Calculated properties

At the r2SCAN meta-GGA level, orthorhombic La$_{3}$Mg$_{2}$Au$_{3}$In (Amm2, orthorhombic) shows a number of 5s electrons per indium atom in filled states of 1.3, a DOS-weighted average of E − E$_{F}$ over occupied In 5s states of -5.44 eV, a number of 5p electrons per indium atom in filled states of 2.5 and a DOS-weighted average of E − E$_{F}$ over occupied In 5p states of -2.02 eV.
According to r2SCAN meta-GGA, V3PdN (Cmcm) has a number of 3d electrons per vanadium atom in filled states of 3.8, a DOS-weighted average of E − E$_{F}$ over occupied V 3d states of -2.04 eV, a number of 4d electrons per palladium atom in filled states of 9.1, a DOS-weighted average of E − E$_{F}$ over occupied Pd 4d states of -4.01 eV, a number of 2p electrons per nitrogen atom in filled states of 4.1 and a DOS-weighted average of E − E$_{F}$ over occupied N 2p states of -6.36 eV.
At the r²SCAN+rVV10 level, rhombohedral InTi$_{4}$Te$_{8}$ (R3m, rhombohedral) shows a number of 5s electrons per indium atom in filled states of 1.1, an occupied In 5s band center relative to the valence band maximum of -6.38 eV, a number of 5p electrons per indium atom in filled states of 1.8, a number of 3d electrons per titanium atom in filled states of 2.8, an occupied Ti 3d band center relative to the valence band maximum of -1.78 eV and a number of 5s electrons per tellurium atom in filled states of 1.8.
At the r2SCAN meta-GGA level, AcScO2S (P4mm) shows a number of 2p electrons per oxygen atom in filled states of 4.8, an occupied O 2p band center relative to the valence band maximum of -2.20 eV, a number of 3p electrons per sulfur atom in filled states of 4.7 and an occupied S 3p band center relative to the valence band maximum of -1.14 eV.
At the r²SCAN+U level, BaSrInWO6 (C2/c) shows a number of 5d electrons per tungsten atom in filled states of 3.2, an occupied W 5d band center relative to the valence band maximum of -5.26 eV, a number of 2p electrons per oxygen atom in filled states of 5.1 and an occupied O 2p band center relative to the valence band maximum of -4.09 eV.
According to r2SCAN meta-GGA, tetragonal La$_{2}$Pt$_{4}$GaSb$_{3}$ (P$\bar{4}$m2, tetragonal) has a number of 4s electrons per gallium atom in filled states of 1.3, a DOS-weighted average of E − E$_{F}$ over occupied Ga 4s states of -6.64 eV, a number of 4p electrons per gallium atom in filled states of 2.2, a DOS-weighted average of E − E$_{F}$ over occupied Ga 4p states of -3.32 eV, a number of 5s electrons per antimony atom in filled states of 1.5 and a DOS-weighted average of E − E$_{F}$ over occupied Sb 5s states of -10.45 eV.
According to r2SCAN meta-GGA, orthorhombic NbMnP$_{2}$ (Pnma, orthorhombic) has a number of 4d electrons per niobium atom in filled states of 4.4, a DOS-weighted average of E − E$_{F}$ over occupied Nb 4d states of -3.38 eV, a number of 3d electrons per manganese atom in filled states of 5.7, a DOS-weighted average of E − E$_{F}$ over occupied Mn 3d states of -3.09 eV, a number of 3p electrons per phosphorus atom in filled states of 3.7 and a DOS-weighted average of E − E$_{F}$ over occupied P 3p states of -4.33 eV.
According to r2SCAN meta-GGA, La2Rh3AuGe4 (P-4m2) has a number of 5d electrons per lanthanum atom in filled states of 2.1, a DOS-weighted average of E − E$_{F}$ over occupied La 5d states of -2.59 eV, a number of 4f electrons per lanthanum atom in filled states of 0.2, a DOS-weighted average of E − E$_{F}$ over occupied La 4f states of -1.84 eV, a number of 4d electrons per rhodium atom in filled states of 8.4 and a DOS-weighted average of E − E$_{F}$ over occupied Rh 4d states of -2.54 eV.
According to r²SCAN+rVV10, rhombohedral K$_{3}$Sc$_{3}$PaS$_{8}$ (R$\bar{3}$m, rhombohedral) has a number of 3p electrons per sulfur atom in filled states of 4.8 and an occupied S 3p band center relative to the valence band maximum of -3.75 eV.
According to r2SCAN meta-GGA, orthorhombic Pd$_{2}$RhGe (Fmmm, orthorhombic) has a number of 4p electrons per germanium atom in filled states of 2.6 and a DOS-weighted average of E − E$_{F}$ over occupied Ge 4p states of -4.53 eV.
According to r2SCAN meta-GGA, orthorhombic Y$_{2}$Rh$_{5}$Sb$_{3}$ (Cmc2$_{1}$, orthorhombic) has a number of 5p electrons per antimony atom in filled states of 3.3 and a DOS-weighted average of E − E$_{F}$ over occupied Sb 5p states of -4.20 eV.
At the r²SCAN+rVV10 level, Ge3AsTe4 (Imm2) shows a number of 4s electrons per germanium atom in filled states of 1.8, a DOS-weighted average of E − E$_{F}$ over occupied Ge 4s states of -7.92 eV, a number of 4p electrons per germanium atom in filled states of 2.3, a DOS-weighted average of E − E$_{F}$ over occupied Ge 4p states of -4.28 eV, a number of 4s electrons per arsenic atom in filled states of 1.9 and a DOS-weighted average of E − E$_{F}$ over occupied As 4s states of -10.85 eV.